Computed values

Task: estimate the r2SCAN result for ZnZrTe₂ [Amm2, no. 38].
Answer: density of states at the Fermi level 0.13 per eV per atom

Q: What does r2SCAN+U give for VW₄O₁₂ [Fmmm, no. 69]?
A: The density of states at the Fermi level is 0.069 per eV per atom.

Q: What does r2SCAN+rVV10 give for GaCr2Te4 [Fd-3m]?
A: The density of states at the Fermi level is 0.29 per eV per atom.

Task: estimate the r2SCAN result for TiNi₉Zn₂ [P4/mmm, no. 123].
Answer: density of states at the Fermi level 0.59 per eV per atom

Task: estimate the r2SCAN result for RuCuAl2 [P4/mmm].
Answer: density of states at the Fermi level 0.35 per eV per atom

Task: estimate the r2SCAN result for Sc₂Ta₄Zn₃C₃ [C2/c, no. 15].
Answer: density of states at the Fermi level 0.40 per eV per atom

Task: estimate the r2SCAN+rVV10 result for Ba₆PI₃Br₂ [C2/m, no. 12].
Answer: density of states at the Fermi level 0.50 per eV per atom

Task: estimate the r2SCAN result for Ba₂ZnAl₄Ge₃ [P4̄m2, no. 115].
Answer: density of states at the Fermi level 0.25 per eV per atom